DFT results

formula	space group	method	bulk modulus [GPa]	lab value
neodymium hexaboride	Pm3̄m, cubic	revPBE	169	bulk modulus 205 GPa (single crystal, 200 K, ultrasonic)
MgCu2-type CaAl₂	-	optB86b-vdW	59	bulk modulus 47 GPa